Simulation summary

Formula	Symmetry	System	Functional	Remark	Result
beta-Ga2O3	C2/m	interstitial N, net spin 1 μB at charge +4 and 0 μB at charge +3	HISS	the same atoms are lower as another defect; such values missed their lab check	full width at half maximum of the emission band at 0 K for electron capture at charge +4 0.71 eV
InP	-	Au-for-In substitution, net spin 1 μB at charge -1 and 0 μB at charge -2	HSE06 hybrid DFT	such values missed their lab check	full width at half maximum of the emission band at 0 K for electron capture at charge -1 0.12 eV; PL band width W(0 K) for hole capture by the -2 state 0.12 eV
InGaZnO4	P2/m	vacancy of Ga, with its cations ordered, net spin 1 μB at charge 0 and 0 μB at charge -1	DD-r2SCAN	one charge is never the lowest (negative U); the same atoms are lower as another defect; such values missed their lab check	PL band width W(0 K) for hole capture by the -1 state 0.47 eV
monoclinic HfO₂	-	Mo interstitial, net spin 2 μB at charge +4 and 1 μB at charge +3	DD-r2SCAN	the spin is unsure; an unsure charge correction; such values missed their lab check	full width at half maximum of the emission band at 0 K for electron capture at charge +4 0.50 eV
GaN	-	Mo-for-Ga substitution, net spin 1 μB at charge +2 and 2 μB at charge +1	DD-r2SCAN	such values missed their lab check	full width at half maximum of the emission band at 0 K for electron capture at charge +2 0.48 eV; PL band width W(0 K) for hole capture by the +1 state 0.47 eV
4H-SiC	P6₃mc, No. 186	Cu-for-Si substitution, on the hexagonal site of Si, net spin 2 μB at charge +1 and 3 μB at charge 0	HSE06 hybrid DFT	the spin is unsure; such values missed their lab check	full width at half maximum of the emission band at 0 K for electron capture at charge +1 0.31 eV
β-Si₃N₄	-	Pb-for-Si substitution, net spin 0 μB at charge 0 and 1 μB at charge -1	HISS	one charge is never the lowest (negative U); such values missed their lab check	full width at half maximum of the emission band at 0 K for electron capture at charge 0 0.62 eV; PL band width W(0 K) for hole capture by the -1 state 0.63 eV
HfZrO4	Pc	Pt on Hf's site, net spin 1 μB at charge -3 and 0 μB at charge -4	r2SCAN meta-GGA	it has rearranged away from the named sites; one charge is never the lowest (negative U); one vibration describes it poorly; the host also self-traps holes; such values missed their lab check	PL band width W(0 K) for hole capture by the -4 state 0.40 eV